First-principles data

(01-18)-oriented SmBiTe3 surface (#160) / r2SCAN+D4 / surface energy γ: 0.43 J/m²
(130)-oriented Nb10C7 surface (#12) / r²SCAN / surface energy γ: 2.68 J/m²
(01-12)-oriented DySiO surface (#166) / r2SCAN+rVV10 / surface energy γ: 1.34 J/m²
(210)-oriented pyrite-type zinc diselenide surface (#205) / r²SCAN / surface energy γ: 0.26 J/m²
(11-20)-oriented Mg4CdTe5 surface (#160) / r²SCAN / surface energy γ: 0.36 J/m²
(041)-oriented MgSn2Bi2 surface (#36) / r2SCAN+rVV10 / surface energy γ: 0.44 J/m²
(0001)-oriented Ca3ZnO4 surface (#186) / r²SCAN / surface energy γ: 0.72 J/m²
(331)-oriented ZnBe3Se4 surface (#215) / r²SCAN / surface energy γ: 0.70 J/m²
Zr4AlGe (I422), (110) surface / r²SCAN / surface energy γ: 2.12 J/m²
(100)-oriented TiVCu surface (#129) / r²SCAN / surface energy γ: 2.20 J/m²
(01-15)-oriented HgInPSe surface (#160) / r2SCAN+rVV10 (remark: may be polar) / surface energy γ: 0.70 J/m²
(11-21)-oriented SrFeIrO6 surface (#149) / r²SCAN / surface energy γ: 0.92 J/m²
(100)-oriented Ca3Sn2O7 surface (#36) / r²SCAN / surface energy γ: 0.96 J/m²
(114)-oriented Ti3Ni13 surface (#123) / GGA-PBEsol / surface energy γ: 2.43 J/m²
vanadium dioxide(M1) (#14), (11-1) facet / r²SCAN / surface energy γ: 0.31 J/m²
(170)-oriented MnCoB3 surface (#63) / r²SCAN / surface energy γ: 2.15 J/m²
(110)-oriented CdSiN2 surface (#33) / r²SCAN / surface energy γ: 1.75 J/m²
(1-20)-oriented PdS2Cl6 surface (#2) / r2SCAN+rVV10 / surface energy γ: 0.17 J/m²
Ag4Te5S (Pmmn), (101) surface / r²SCAN / surface energy γ: 0.22 J/m²
Ho3Rh3Ga8 (Immm), (001) surface / r²SCAN / surface energy γ: 1.23 J/m²
(221)-oriented Cr3Si-type V3Ge surface / r²SCAN / surface energy γ: 2.37 J/m²
TlP (F-43m), (211) surface / r²SCAN / surface energy γ: 0.48 J/m²
(110)-oriented Co2Al3 surface (#139) / r²SCAN / surface energy γ: 1.84 J/m²
(111)-oriented tetragonal Nb5Ge3 surface / r²SCAN / surface energy γ: 2.10 J/m²
(010)-oriented SnGeSe2 surface (#6) / r2SCAN+rVV10 / surface energy γ: 0.35 J/m²
iron thioaluminate (FeAl2S4) (#164), (0001) facet / r2SCAN+rVV10 / surface energy γ: 0.13 J/m²
(103)-oriented YFe5B2 surface (#71) / r²SCAN / surface energy γ: 2.27 J/m²
Sr(SH)I (Pnma), (101) surface / r2SCAN+rVV10 / surface energy γ: 0.33 J/m²
(201)-oriented BaCaSi surface (#62) / r2SCAN+rVV10 / surface energy γ: 0.76 J/m²
(0001)-oriented NdPa2O6 surface (#164) / r2SCAN+rVV10 / surface energy γ: 1.33 J/m²
Na2Mg3Mo4O16 (P1), (100) surface / r²SCAN / surface energy γ: 0.49 J/m²
(221)-oriented Hf6Zr3N surface (#36) / r²SCAN / surface energy γ: 2.08 J/m²